r2SCAN+rVV10//rev-vdW-DF2 run on elementary step RuF3* + * → RuF2* + F* on Ru(0001) (remark: this method puts whole depositions too far uphill) finished: energy change of the surface reaction, each species adsorbed on its own = 0.03 eV
harmonic transition-state theory on r2SCAN+rVV10//rev-vdW-DF2 run on AlH(N(CH3)2)* decomposition to AlH* and N(CH3)2* over Mo(110) (remark: the same calculation in rev-vdW-DF2 missed its lab check on barriers; the barrier may be far too high, as the path may not begin at the reactant's lowest pose) finished: log10 of the reverse rate constant in s⁻¹ at 300 °C, per site at unit coverages = 7.2
DFT-PBEsol run on [1-100] symmetric tilt grain boundary with (11-27) boundary plane in hcp Ti (remark: not checked against measurements; a lower structure may exist; the work of separation may be too high; may not be converged; the cut leaves faces that lie above the crystal's plain ones; may depend on the cell's size; the boundary is a wide layer) finished: work of separation per unit area = 3.97 J m-2
DFT-r2SCAN run on diffusion of F in bulk bcc W (remark: this method missed its lab check) finished: substitutional fluorine energy relative to the most stable fluorine state there = 0.00 eV, energy of the F interstitial relative to the lowest-energy F configuration there = 0.59 eV
harmonic transition-state theory on RPBE//rev-vdW-DF2 run on CHCHO* dissociation into HCO* and CH* on Co(0001) finished: log10(k_f/s⁻¹) at 200 °C = 5.7, log10(k_f/s⁻¹) at 300 °C = 7.0, log10(k_f/s⁻¹) at 400 °C = 7.9, log10 of the reverse rate constant in s⁻¹ at 300 °C, per site at unit coverages = 8.8
DFT-HSE06 run on 4H-carborundum, vacancy–oxygen complex (Va_Si–O_C), in its lowest form at each charge (remark: not checked against measurements) finished: V_rel (q = 0) = -0.7 Å³, dE_f/dε for biaxial strain in the (001) plane, tension positive, q = 0 = -22 meV/%, strain sensitivity of the defect formation energy under [100] uniaxial tensile stress, signed minimum over orientations (q = 0) = -36 meV/%, rate of change of the formation energy with uniaxial-stress tensile strain along [100], q = 0, highest value over orientations = 45 meV/%
optB88-vdW//rev-vdW-DF2 run on SiBrI2(ads) → SiBrI(ads) + I(ads) on hexagonal MoSi2(10-11) (Si termination) (remark: not checked against measurements; the surface itself rearranges) finished: energy change of the surface reaction, each species adsorbed on its own = -0.88 eV
r2SCAN+rVV10 run on SiMe3(OH) adsorbed on Si(100)-(2×1), with one Cl on each dimer atom, coverage 0.85 per nm², intact finished: E_def(surface) = 0.00 eV, E_def(adsorbate) = 0.00 eV, interaction energy between the deformed adsorbate and the deformed surface = -0.33 eV, nonlocal dispersion contribution to the adsorption energy = -0.21 eV
transition-state theory on r2SCAN+rVV10 run on methylated a-SiO2 representing SiOCH, with surface densities of 2.8 nm⁻² for Si-CH3 and 1.4 nm⁻² for OH, reaction O-H* + Ru(dmpd)2 → O-Ru(dmpd)* + Hdmpd (Ru(dmpd)2 = bis(2,4-dimethylpentadienyl)ruthenium) at a full inhibitor layer of acetic acid (bound by AcOH + OH* → C2H3O2* + H2O; 0.7 per nm²), 1.45 nm² cell, gas at 10 Pa (remark: not checked against measurements; a higher saddle may lie on the way; from a constrained structure, not a true saddle; one patch of a glass that a learned potential made; the slab may have a lower form; the true top may be higher; with estimated vibrations) finished: Arrhenius activation energy for reaction from the adsorbed state (250 °C) = 2.60 eV, log10 of the forward prefactor in s⁻¹ at 250 °C, with the adsorbed state as the initial state = 14.4, log10 of the rate constant from the adsorbed state in s⁻¹ at 250 °C = -10.6, log k_b (base 10, backward reaction, s⁻¹) at 250 °C = 10.9, decadic logarithm of the reaction probability per incident molecule at 250 °C = -24.7
transition-state theory on optB88-vdW//r2SCAN+rVV10 run on Cu2O(100) surface bearing 5.6 bridging OH groups per nm², representing the native oxide of copper, reaction Ru(EtCp)2 → C14H17Ru* + H* (by C-H scission, and then H2O leaves to the gas; Ru(EtCp)2 = bis(ethylcyclopentadienyl)ruthenium) at a full inhibitor layer of bis(dimethylamino)dimethylsilane (bound by SiMe2(NMe2)2 + H* → SiC4H12N* + C2H7N; 1.4 per nm²), 1.43 nm² cell, gas at 10 Pa (remark: not checked against measurements; with estimated vibrations) finished: Arrhenius activation energy for reaction from the adsorbed state (250 °C) = 1.50 eV, log10 of the rate constant from the adsorbed state in s⁻¹ at 250 °C = -1.5, log k_b (base 10, backward reaction, s⁻¹) at 250 °C = 10.5, E_a,des of the gaseous product at 250 °C (Arrhenius) = 0.61 eV, base-10 logarithm of the product desorption rate constant in s⁻¹ at 250 °C = 10.6, decadic logarithm of the reaction probability per incident molecule at 250 °C = -11.3
RPA@PBEsol//r2SCAN+rVV10 run on initially bare Si0.5Ge0.5(100), with buckled dimers (p(2×2)), after adsorbing 3.3 Br per nm², reaction 1/2 Br2(g) → Br(surface), 1.23 nm² cell (remark: r2SCAN+rVV10 missed its lab check on metals; one random arrangement of the alloy) finished: mean ΔE_rxn from zero up to this coverage = -2.12 eV
DFT-r2SCAN run on FeSi-type ruthenium monosilicide, substitutional tellurium impurity at the silicon site finished: number of unpaired spins in charge state +2 = 0.0, number of unpaired spins in charge state +1 = 1, number of unpaired spins in charge state 0 = 0.0, μ_Te in the PAW sphere at defect charge state q = +1 = 0.00 μB